corundum (Al2O3), chlorine substitutional on oxygen next to a hafnium substitutional on aluminum, charge +1, spin 1/2, about C1 symmetry, nucleus: O with 3 Al at 1.83 to 1.95 Å and 1 Hf at 2.08 Å, 2.08 Å from the atom with the most spin | HSE | ¹⁷O principal hyperfine coupling constant (smallest in magnitude): 2.19 MHz | intermediate-magnitude principal value of the ¹⁷O hyperfine tensor: 3.35 MHz | largest-magnitude principal value of the ¹⁷O hyperfine tensor: -15.3 MHz | core spin-polarisation contribution to A_iso(¹⁷O): 3.04 MHz